the gas-phase dissociation Fe(CO)3(NMe3) → Fe(CO)2(NMe3) + CO by ωB97M-V//ωB97X-D3(BJ) (remark: not checked against measurements; spin-contaminated) => bond dissociation energy at 0 K 1.39 eV
the gas-phase dissociation RuOBr4 → RuOBr3 + Br by r²SCAN-D4//ωB97X-D3(BJ) (remark: not checked against measurements) => bond dissociation energy at 0 K 1.30 eV
gas-phase dissociation SnMe3(CH2SiMe3) → SnMe2(CH2SiMe3) + CH3 by r²SCAN-D4//ωB97X-D3(BJ) (remark: not checked against measurements) => bond dissociation energy at 0 K 2.68 eV
vapor-phase elimination of atomic F from PF5 to give PF4 by r²SCAN-D4//ωB97X-D3(BJ) (remark: not checked against measurements) => bond dissociation energy at 0 K 5.41 eV
the gas-phase dissociation Ni(CO)2(py) → Ni(CO)2 + pyridine, py: pyridine by r²SCAN-D4//ωB97X-D3(BJ) (remark: not checked against measurements) => bond dissociation energy at 0 K 1.31 eV
gas-phase dissociation CoCp(CNMe) → CoCp + CNMe, CNMe: methyl isocyanide by PBE0-D3(BJ)//ωB97X-D3(BJ) (remark: not checked against measurements) => bond dissociation energy at 0 K 2.12 eV
gas-phase dissociation Si(OH)3(OEt) → Si(OH)2(OEt) + OH by B2GP-PLYP-D3(BJ)//ωB97X-D3(BJ) (remark: not checked against measurements) => bond dissociation energy at 0 K 5.82 eV
gas-phase dissociation InMeF(dmp) → InMe(dmp) + F, dmp: 3-dimethylaminopropyl by PBE0-D3(BJ)//ωB97X-D3(BJ) (remark: not checked against measurements) => bond dissociation energy at 0 K 5.30 eV